DFT results

Calculations on a neutral vacant titanium site (11-fold site) in Ti2Fe3As2 (R3m) (supercell of 28 atoms) with PBEsol (remark: doubtful: the moment doesn't fit the electron count, so bands are partly filled on this k-mesh) yield a theoretical electronic gap between occupied and empty levels of 0.000 eV.
Calculations on phosphorus replacing tellurium (site 2 of 4) in Sb6S2Te7 (C2/m) (sublattice concentration 1/21) with r2SCAN yield a theoretical electronic gap between occupied and empty levels of 0.000 eV.
With HSE06, we obtain for neutral uranium on the cadmium site in β-UCdO4 (supercell of 24 atoms) a theoretical electronic gap between occupied and empty levels of 0.020 eV, a total spin magnetic moment of the cell of 4 μ_B and a max. atomic spin moment ms of 1.083 μ_B.
Calculations on V substituting for Si in beta-Y2Si2O7 (C2/m) (1 in 6) with r2SCAN+rVV10 yield a theoretical electronic gap between occupied and empty levels of 0.814 eV.